the transition state of the gas-phase abstraction CrO2Cl2 + CH3 → CrO2Cl + CH3Cl, doublet path by ωB97X-D3(BJ) => interatomic distance R(Cr-Cl) of the cleaving bond 2.11 Å, Mayer bond order of the breaking Cr–Cl bond 0.99, r_C–Cl (forming bond) 2.73 Å, Mayer bond order of the forming C-Cl bond 0.12